Task: estimate the DFT (LDA) result for the tetragonal NbW (110) surface (P4/nmm) (11.2 Å thick film) (remark: doubtful: it includes the strain energy of another functional's geometry).
Answer: surface energy 3.79 J/m²

Task: estimate the DFT-PBEsol result for the (100) surface of In4AlPAs4 (I-4m2) (4.2 Å film).
Answer: ionization potential 5.20 eV

Task: estimate the r²SCAN+SOC result for triclinic ScSeS (P-1) (remark: doubtful: it includes the strain energy of another functional's geometry).
Answer: formation energy -1.73 eV per atom

Task: estimate the r²SCAN+SOC result for a substitutional Cs impurity at the Ra site in cubic Ra2SrPtO6 (Fm-3m) (1 of 8 replaced).
Answer: density of states within about 0.4 eV of the Fermi level 0.609 states/eV per atom